Simulation summary

crystal & space group & case & functional & result \\
\hline
AlCoLa & Pbcm & Pd_Co, 1/8 substitution & DFT-PBEsol & electronic density of states near the Fermi level (within about 0.4 eV) 0.772 states/eV per atom \\
Ag4LaMg8 & I4/mmm & Pb_Ag, Pb doping level: 25% & PBEsol+D3(BJ) & electronic density of states near the Fermi level (within about 0.4 eV) 0.432 states/eV per atom \\
GaAlRh12Zr2 & I4/mmm & - & DFT-r2SCAN & atomic volume 14.5 A^3/atom \\
Zn3Cd3S4Se2 & P-4m2 & Cd_Zn⁰ (next to 2 S and 2 Se), 24 atoms per supercell & DFT-r2SCAN & mean outward displacement of first-shell atoms from the defect site 0.157 Å; maximum host-atom displacement Δr_max 0.161 Å \\